1. low-density amorphous InGaZnO4 (4.75 g/cm³), O atom (bonded to 1 In and 2 Ga; 2.89 Å from the defect) at an O vacancy (charge 0; the missing O was bonded to 2 Ga and 1 Zn; nearest metals Zn at 1.3 Å, Ga at 1.6 Å, Ga at 1.7 Å, Ga at 3.5 Å and In at 3.8 Å): r2SCAN (remark: not checked against measurements; a learned potential made the glass; with the core hole its sign may differ) initial-state O 1s binding energy relative to the average for oxygen in the defect-free film -0.03 eV, O 1s BE shift (initial state only, same atom, defective minus pristine) 0.03 eV